Task: estimate the DFT (r2SCAN) result for the (21-30) surface of Mn2Co3Si (space group P63/mmc).
Answer: surface energy γ 2.2 J m⁻²

Q: What does DFT (r2SCAN) give for the (105) surface of TbRh2Ge2 (space group I4/mmm)?
A: The surface energy γ is 1.4 J m⁻².

Q: What does r²SCAN+rVV10 give for the (02-21) surface of rhombohedral RbNa2YI6 (space group R3)?
A: The surface energy γ is 0.2 J m⁻².

Task: estimate the r²SCAN+rVV10 result for the (0001) surface of rhombohedral SnGe3Te4 (space group R3m).
Answer: surface energy γ 0.4 J m⁻²

Task: estimate the DFT (r2SCAN) result for the (110) surface of Li2MnH4 (space group Cmmm).
Answer: surface energy γ 0.4 J m⁻²

Q: What does DFT (r2SCAN) give for the (20-1) surface of thortveitite (scandium disilicate)?
A: The surface energy γ is 1.2 J m⁻².

Q: What does DFT (r2SCAN) give for the (110) surface of Ni2GaAs (space group P21/c) (no spin)?
A: The surface energy γ is 1.2 J m⁻².

Task: estimate the r²SCAN+rVV10 result for the (310) surface of cubic Hg3Te2Cl2 (space group I213).
Answer: surface energy γ 0.4 J m⁻²

Q: What does DFT (r2SCAN) give for the (100) surface of cubic Gd3Ni6Ga2 (space group Im-3m)?
A: The surface energy γ is 1.6 J m⁻².

Q: What does DFT (r2SCAN) give for the (10-10) surface of hexagonal HfPdAs (space group P-62m)?
A: The surface energy γ is 1.3 J m⁻².

Task: estimate the DFT (r2SCAN) result for the (11-2) surface of Hf7N8 (space group P-1).
Answer: surface energy γ 1.6 J m⁻²

Task: estimate the r²SCAN+rVV10 result for the (010) surface of orthorhombic Cd4TeS3 (space group Pmn21).
Answer: surface energy γ 0.4 J m⁻²

Q: What does DFT (r2SCAN) give for the (10-11) surface of trigonal BaSr2O3 (space group P-3m1)?
A: The surface energy γ is 0.7 J m⁻².

Task: estimate the r²SCAN+rVV10 result for the (103) surface of orthorhombic Mg5Se4S (space group Immm).
Answer: surface energy γ 0.7 J m⁻²

Task: estimate the DFT (r2SCAN) result for the (10-10) surface of hexagonal CoRuGa (space group P63/mmc).
Answer: surface energy γ 1.7 J m⁻²

Task: estimate the DFT (r2SCAN) result for the (10-14) surface of hexagonal Ba4Bi2O9 (space group P63/mmc) (remark: perhaps lowered by a distortion).
Answer: surface energy γ 0.6 J m⁻²